Relaxed structures from a DFT study of N on P's site at the B core of the 30° Shockley partial in BP (F-43m)

They can include metastable forms and reference structures, such as a clean host or a free molecule. Learned potentials proposed many of the starting structures, and made any amorphous part.

The defect in the dipole's cell (B288NP287), relaxed in r2SCAN:
576
Lattice="17.1489 -15.7539 0.7958 16.2748 15.7539 -0.6512 0 0 12.8304" pbc="T T T"
P 10.001 7.537 -0.246
B 11.874 8.189 -0.155
B 22.999 8.188 -0.196
P 13.769 4.907 -0.102
P 19.335 4.909 -0.083
B 15.624 5.56 -0.082
B 21.173 5.571 -0.125
P 15.607 7.525 -0.094
P 21.158 7.525 -0.135
B 17.462 8.177 -0.09
P 17.467 10.141 -0.069
P 11.891 10.166 -0.136
B 13.767 10.809 -0.076
B 19.318 10.792 -0.087
P 17.543 2.286 -0.014
B 13.817 2.942 -0.049
B 19.377 2.947 -0.039
P 13.815 12.778 -0.013
P 19.341 12.756 -0.035
B 15.688 13.436 0.012
P 10.335 -0.371 0.145
P 15.79 -0.337 0.086
B 12.128 0.309 0.074
B 17.62 0.321 0.066
P 14.055 -2.98 0.198
B 10.37 -2.348 0.242
B 21.466 -2.283 0.213
P 23.411 -5.55 0.363
B 8.583 -5.029 0.378
P 8.582 -3.118 0.374
P 25.29 -2.86 0.408
P 6.723 -5.63 0.468
B 25.285 -4.865 0.45
B 4.906 -2.348 0.573
B 27.21 -2.25 0.73
P 4.957 -0.352 0.704
B 3.175 0.336 0.787
P 32.964 -0.328 0.927
B 31.151 0.347 0.971
P 3.361 2.314 0.958
B 5.262 2.953 1.032
P 27.368 -0.278 1.091
P 5.3 4.923 1.102
B 27.601 3.026 1.229
P 27.621 4.965 1.259
B 7.183 5.551 1.256
B 9.064 8.212 1.323
P 9.143 2.238 1.43
P 25.77 2.394 1.413
P 10.96 4.9 1.423
B 23.936 5.607 1.374
P 23.928 7.547 1.38
B 11.002 2.927 1.488
B 22.141 2.965 1.506
P 16.559 4.905 1.532
P 22.106 4.925 1.466
B 12.823 5.561 1.482
B 18.405 5.56 1.521
P 12.811 7.533 1.465
P 18.387 7.521 1.51
B 14.676 8.183 1.505
B 20.233 8.174 1.481
P 20.232 10.129 1.498
P 14.688 10.151 1.528
B 16.55 10.803 1.545
P 7.674 -0.543 1.598
B 20.403 0.33 1.643
P 14.762 2.285 1.581
P 20.317 2.294 1.565
B 16.605 2.942 1.578
P 16.59 12.771 1.603
B 18.447 13.429 1.596
P 13.027 -0.348 1.711
P 18.574 -0.333 1.673
P 24.074 -0.277 1.668
B 9.384 0.289 1.714
B 14.855 0.321 1.68
P 14.969 -13.419 1.757
B 16.812 -12.734 1.765
P 16.855 -10.746 1.827
B 18.724 -10.151 1.819
B 16.861 -4.914 1.825
P 11.292 -2.984 1.848
P 16.821 -2.954 1.776
B 13.116 -2.312 1.789
B 18.661 -2.298 1.773
B 13.183 -10.138 1.857
P 13.239 -8.195 1.912
P 18.68 -8.195 1.867
B 20.567 -7.537 1.908
P 15.045 -5.618 1.873
P 20.588 -5.571 1.874
B 11.325 -4.943 1.887
B 22.452 -4.906 1.932
P 22.424 -2.933 1.864
B 24.279 -2.235 1.923
P 24.344 -8.211 2.031
B 9.504 -7.566 1.97
P 9.495 -5.624 1.975
B 7.65 -2.439 1.965
B 25.762 0.535 1.988
B 15.153 -7.62 2.053
P 26.229 -5.55 2.097
B 5.801 -4.983 2.095
P 5.811 -3.038 2.127
B 28.114 -4.92 2.252
P 28.154 -2.946 2.32
B 6.027 0.295 2.278
B 30.056 -2.308 2.394
P 2.264 -0.336 2.374
B 0.448 0.343 2.418
P 30.246 -0.326 2.559
B 28.471 0.351 2.636
P 6.212 2.26 2.627
P 28.526 2.354 2.777
B 8.13 2.867 2.941
P 8.13 4.87 2.903
B 26.699 5.615 2.883
B 24.839 3.113 2.979
P 24.841 5.013 2.973
B 10.003 5.548 2.992
P 10.001 7.539 2.961
B 23.005 8.18 3.012
P 11.96 2.273 3.14
P 23.055 2.33 3.114
P 13.767 4.906 3.106
P 19.34 4.908 3.124
B 15.622 5.56 3.126
B 21.179 5.569 3.082
P 15.607 7.526 3.113
P 21.161 7.524 3.073
B 11.874 8.191 3.054
B 17.462 8.178 3.117
P 17.47 10.143 3.138
P 11.889 10.169 3.074
B 13.765 10.811 3.134
B 19.323 10.796 3.12
B 23.087 0.348 3.219
P 17.549 2.287 3.192
B 13.812 2.939 3.161
B 19.384 2.946 3.167
P 13.809 12.78 3.199
P 19.357 12.761 3.169
B 15.681 13.437 3.224
P 17.722 -13.422 3.337
P 15.807 -0.334 3.289
P 21.298 -0.325 3.282
B 12.069 0.309 3.303
B 17.639 0.323 3.269
B 19.597 -12.77 3.363
B 14.096 -12.725 3.385
P 19.643 -10.805 3.428
P 14.126 -10.741 3.439
B 15.951 -9.89 3.427
N 15.958 -8.186 3.442
B 17.564 -7.617 3.442
P 17.751 -5.611 3.433
B 14.096 -4.92 3.435
P 14.053 -2.963 3.392
P 19.594 -2.97 3.402
B 15.884 -2.298 3.368
B 21.446 -2.294 3.423
P 10.234 -0.377 3.374
B 21.517 -10.165 3.488
P 10.43 -8.203 3.548
P 21.529 -8.19 3.508
B 12.268 -7.542 3.487
P 12.26 -5.588 3.478
B 19.626 -4.949 3.455
B 10.354 -2.333 3.454
B 23.405 -7.539 3.6
P 23.414 -5.551 3.567
B 8.557 -4.964 3.591
P 8.542 -3.003 3.589
P 25.303 -2.873 3.608
P 6.72 -5.625 3.677
B 25.29 -4.87 3.654
B 4.939 -2.35 3.778
B 27.234 -2.261 3.917
P 5.077 -0.371 3.886
B 25.799 0.531 3.874
B 3.247 0.327 3.965
P 27.48 -0.291 4.187
P 32.942 -0.327 4.153
B 31.124 0.346 4.202
P 3.373 2.308 4.155
B 5.269 2.944 4.227
P 5.305 4.92 4.303
B 27.617 3.033 4.407
P 25.795 2.39 4.476
P 27.626 4.969 4.456
B 7.186 5.55 4.46
B 9.063 8.213 4.532
P 9.117 2.229 4.646
P 10.955 4.895 4.632
B 23.935 5.608 4.608
P 23.928 7.548 4.605
B 10.989 2.918 4.698
B 22.137 2.967 4.723
P 16.56 4.906 4.738
P 22.104 4.926 4.682
B 12.82 5.557 4.69
B 18.405 5.56 4.727
P 12.811 7.53 4.672
P 18.386 7.52 4.717
B 14.676 8.181 4.712
B 20.232 8.172 4.688
P 14.69 10.149 4.735
P 20.229 10.126 4.707
B 15.156 -7.614 4.844
P 24.179 -0.271 4.764
P 14.765 2.286 4.785
P 20.313 2.294 4.781
B 16.607 2.942 4.784
B 16.553 10.802 4.751
P 16.594 12.77 4.806
B 18.452 13.43 4.797
B 16.808 -12.731 4.938
P 13.044 -0.347 4.9
P 18.564 -0.333 4.896
B 14.866 0.321 4.875
B 20.387 0.329 4.873
P 14.963 -13.419 4.965
P 16.853 -10.743 4.995
B 18.723 -10.149 5.036
P 13.243 -8.193 5.037
P 18.681 -8.192 5.033
P 15.045 -5.615 4.999
B 16.861 -4.913 5.026
P 11.295 -2.985 5.047
P 16.82 -2.954 4.984
B 13.119 -2.312 4.988
B 18.659 -2.298 4.983
B 9.276 0.278 4.984
B 13.187 -10.136 5.055
B 20.569 -7.533 5.076
P 20.59 -5.567 5.075
B 11.327 -4.944 5.086
B 22.458 -4.901 5.133
P 22.435 -2.925 5.066
B 24.302 -2.228 5.112
P 24.345 -8.211 5.235
B 9.504 -7.567 5.164
P 9.497 -5.626 5.162
P 26.226 -5.547 5.306
B 5.796 -4.987 5.308
B 7.625 -2.432 5.262
P 5.798 -3.045 5.353
B 28.108 -4.914 5.464
P 28.143 -2.935 5.536
B 30.04 -2.303 5.609
P 2.292 -0.335 5.558
B 0.474 0.349 5.601
B 5.913 0.313 5.551
P 7.613 -0.539 5.664
P 30.159 -0.317 5.792
P 6.187 2.273 5.849
B 28.315 0.365 5.873
P 28.47 2.341 5.988
P 8.125 4.874 6.113
B 26.709 5.606 6.086
B 8.119 2.876 6.152
B 24.904 2.962 6.177
P 24.876 4.935 6.175
B 10.001 5.548 6.2
P 10.001 7.538 6.168
B 22.999 8.188 6.219
P 11.97 2.274 6.344
P 23.083 2.313 6.315
P 13.769 4.908 6.313
P 19.335 4.909 6.332
B 15.624 5.561 6.334
B 21.173 5.571 6.29
P 15.607 7.526 6.321
P 21.158 7.525 6.281
B 11.874 8.189 6.259
B 17.462 8.177 6.326
P 17.467 10.142 6.347
P 11.891 10.167 6.279
B 13.768 10.81 6.338
B 19.318 10.792 6.329
B 23.225 0.357 6.4
P 17.543 2.286 6.401
B 13.817 2.942 6.367
B 19.377 2.947 6.376
P 13.815 12.778 6.401
P 19.342 12.756 6.38
B 15.69 13.437 6.425
P 17.728 -13.411 6.53
P 15.791 -0.338 6.5
P 21.375 -0.32 6.469
B 12.128 0.309 6.489
B 17.62 0.321 6.48
B 14.053 -12.761 6.594
B 19.604 -12.772 6.564
P 14.097 -10.799 6.643
P 19.65 -10.808 6.632
B 15.952 -10.147 6.63
P 15.972 -8.194 6.593
P 17.799 -5.571 6.639
B 14.101 -4.957 6.624
P 14.055 -2.98 6.589
P 19.615 -2.948 6.607
B 15.88 -2.302 6.574
B 21.466 -2.283 6.627
P 10.335 -0.371 6.56
B 21.521 -10.168 6.692
P 10.445 -8.202 6.743
P 21.522 -8.192 6.705
B 12.302 -7.541 6.675
B 17.813 -7.537 6.656
P 12.259 -5.591 6.68
B 19.652 -4.915 6.661
B 10.37 -2.348 6.656
B 23.401 -7.538 6.8
P 23.411 -5.55 6.774
B 8.583 -5.029 6.793
P 8.582 -3.118 6.789
P 25.29 -2.861 6.821
P 6.723 -5.63 6.883
B 25.284 -4.865 6.863
B 4.906 -2.348 6.988
B 27.209 -2.252 7.143
P 4.956 -0.352 7.119
B 3.174 0.335 7.201
P 32.966 -0.327 7.338
B 31.15 0.341 7.384
P 3.36 2.313 7.371
B 5.261 2.953 7.445
P 27.367 -0.281 7.503
P 5.301 4.924 7.515
B 27.602 3.025 7.644
P 27.623 4.966 7.671
B 7.183 5.552 7.67
B 9.062 8.212 7.736
P 9.143 2.238 7.845
P 25.77 2.395 7.827
P 10.96 4.899 7.839
B 23.938 5.607 7.789
P 23.935 7.547 7.792
B 11.002 2.926 7.904
B 22.143 2.966 7.92
P 16.559 4.905 7.947
P 22.108 4.925 7.881
B 12.823 5.561 7.897
B 18.405 5.56 7.936
P 12.81 7.533 7.88
P 18.388 7.521 7.926
B 14.675 8.183 7.921
B 20.235 8.173 7.897
P 20.233 10.129 7.914
P 14.688 10.151 7.944
P 7.674 -0.543 8.014
P 14.762 2.284 7.996
P 20.317 2.295 7.98
B 16.605 2.941 7.993
B 16.55 10.804 7.961
P 16.59 12.771 8.018
B 18.448 13.427 8.011
P 13.029 -0.354 8.123
P 18.574 -0.332 8.087
P 24.075 -0.275 8.083
B 9.385 0.288 8.13
B 14.856 0.319 8.095
B 20.405 0.331 8.057
P 14.968 -13.428 8.168
B 16.823 -12.764 8.16
P 16.868 -10.803 8.221
B 18.728 -10.153 8.239
B 15.038 -7.532 8.23
P 15.024 -5.579 8.241
B 16.866 -4.918 8.235
P 16.823 -2.955 8.19
B 13.12 -2.323 8.197
B 18.665 -2.296 8.188
B 13.19 -10.139 8.267
P 13.2 -8.187 8.28
P 18.742 -8.187 8.262
B 20.601 -7.536 8.303
P 20.597 -5.565 8.285
B 11.328 -4.946 8.298
B 22.458 -4.902 8.344
P 11.294 -2.987 8.261
P 22.428 -2.929 8.279
B 24.281 -2.233 8.337
P 24.343 -8.21 8.442
B 9.515 -7.566 8.378
P 9.498 -5.625 8.387
B 7.651 -2.44 8.38
B 25.763 0.536 8.402
P 26.228 -5.55 8.511
B 5.802 -4.983 8.511
P 5.812 -3.038 8.543
B 28.113 -4.92 8.667
P 28.153 -2.947 8.735
B 6.026 0.295 8.693
B 30.055 -2.31 8.809
P 2.265 -0.339 8.789
B 0.449 0.337 8.833
P 30.244 -0.33 8.974
P 6.211 2.26 9.042
B 28.465 0.34 9.05
P 28.515 2.334 9.192
P 8.129 4.87 9.319
B 26.704 5.616 9.298
B 8.129 2.867 9.355
B 24.841 3.115 9.394
P 24.844 5.015 9.388
B 10.002 5.548 9.407
P 9.998 7.539 9.377
B 23.013 8.18 9.428
P 23.057 2.334 9.529
P 13.766 4.905 9.521
P 19.341 4.908 9.539
B 15.622 5.56 9.541
B 21.181 5.569 9.497
P 15.606 7.525 9.528
P 21.165 7.524 9.488
B 11.872 8.191 9.469
B 17.462 8.178 9.533
P 11.888 10.169 9.49
B 19.324 10.795 9.535
B 23.09 0.354 9.634
P 11.962 2.269 9.555
P 17.55 2.287 9.608
B 13.812 2.938 9.576
B 19.385 2.946 9.583
P 17.47 10.143 9.553
B 13.764 10.811 9.55
P 13.809 12.779 9.615
P 19.358 12.76 9.585
B 15.682 13.436 9.64
P 15.808 -0.336 9.704
P 21.303 -0.318 9.697
B 12.071 0.303 9.718
B 17.639 0.323 9.684
P 17.726 -13.433 9.753
B 14.074 -12.758 9.8
B 19.599 -12.774 9.779
P 19.649 -10.809 9.843
B 15.952 -10.146 9.835
P 17.8 -5.57 9.85
P 14.054 -2.969 9.808
P 19.611 -2.951 9.817
B 15.885 -2.301 9.783
B 21.456 -2.281 9.838
P 10.235 -0.379 9.79
P 14.104 -10.798 9.852
B 21.522 -10.165 9.903
P 15.965 -8.187 9.857
P 21.54 -8.19 9.924
B 12.277 -7.539 9.902
B 17.813 -7.533 9.862
P 12.259 -5.587 9.893
B 14.095 -4.929 9.851
B 19.652 -4.915 9.871
B 10.357 -2.336 9.869
P 10.438 -8.202 9.963
B 23.41 -7.539 10.015
P 23.416 -5.55 9.983
B 8.561 -4.966 10.007
P 8.544 -3.005 10.005
P 25.303 -2.873 10.023
P 6.723 -5.626 10.092
B 25.291 -4.87 10.069
B 4.939 -2.35 10.193
B 27.233 -2.264 10.334
P 5.076 -0.371 10.302
B 25.799 0.531 10.29
B 3.246 0.325 10.381
P 27.478 -0.296 10.603
P 32.942 -0.328 10.572
B 31.122 0.34 10.619
P 3.373 2.306 10.572
B 5.268 2.944 10.644
P 5.305 4.92 10.72
B 27.616 3.031 10.823
P 25.794 2.39 10.893
P 27.628 4.969 10.873
B 7.185 5.55 10.877
B 9.061 8.212 10.949
P 10.955 4.894 11.047
B 23.937 5.609 11.023
P 23.936 7.548 11.024
P 9.117 2.228 11.061
B 10.989 2.917 11.113
B 22.138 2.968 11.139
P 22.106 4.927 11.098
B 12.82 5.557 11.105
B 18.406 5.56 11.142
P 12.81 7.53 11.087
P 18.387 7.52 11.131
B 14.675 8.18 11.128
B 20.233 8.172 11.103
P 14.689 10.149 11.15
P 20.23 10.126 11.123
P 24.18 -0.27 11.18
P 14.765 2.284 11.2
P 20.314 2.296 11.197
B 16.607 2.942 11.199
P 16.56 4.905 11.153
B 16.552 10.802 11.167
P 16.594 12.769 11.222
B 18.452 13.429 11.213
P 13.047 -0.352 11.318
P 18.564 -0.332 11.313
B 14.866 0.32 11.29
B 20.388 0.33 11.288
P 14.962 -13.429 11.384
B 16.82 -12.765 11.374
P 16.866 -10.803 11.429
B 18.726 -10.152 11.447
B 16.865 -4.918 11.448
P 16.821 -2.955 11.401
B 13.123 -2.322 11.41
B 18.662 -2.296 11.399
B 9.276 0.277 11.399
B 13.193 -10.136 11.475
P 13.201 -8.185 11.5
P 18.741 -8.186 11.47
B 15.039 -7.531 11.494
B 20.602 -7.534 11.512
P 15.024 -5.579 11.462
P 20.599 -5.562 11.495
B 11.331 -4.946 11.506
P 11.297 -2.987 11.465
P 22.439 -2.921 11.483
B 24.304 -2.226 11.528
B 9.517 -7.567 11.586
P 9.501 -5.627 11.58
B 22.463 -4.898 11.551
P 24.342 -8.212 11.655
P 26.225 -5.548 11.723
B 5.797 -4.988 11.722
B 7.626 -2.433 11.677
P 5.799 -3.046 11.768
B 28.108 -4.915 11.881
P 28.143 -2.936 11.953
B 30.04 -2.304 12.025
P 2.292 -0.336 11.975
B 0.474 0.346 12.029
B 5.913 0.313 11.966
P 7.614 -0.54 12.078
P 30.159 -0.318 12.21
B 28.314 0.364 12.289
P 6.187 2.272 12.264
P 28.47 2.341 12.405
P 8.125 4.873 12.529
B 26.709 5.606 12.506
B 8.119 2.875 12.568
B 24.904 2.962 12.594
P 24.876 4.935 12.591
B 10.001 5.547 12.615
P 23.083 2.314 12.731
B 23.225 0.357 12.815
P 11.97 2.274 12.758
P 21.375 -0.32 12.885
P 17.73 -13.416 12.966
B 14.053 -12.762 13.012
B 19.604 -12.773 12.982
P 19.649 -10.81 13.048
B 15.952 -10.148 13.042
P 19.615 -2.948 13.024
B 15.88 -2.302 12.993
P 14.097 -10.8 13.064
B 21.52 -10.169 13.11
P 15.971 -8.196 13.121
P 21.52 -8.193 13.14
B 12.304 -7.54 13.129
B 17.812 -7.537 13.069
P 12.259 -5.59 13.108
P 17.799 -5.571 13.06
B 14.101 -4.956 13.079
B 19.651 -4.915 13.079
P 10.446 -8.201 13.182
B 23.399 -7.539 13.228
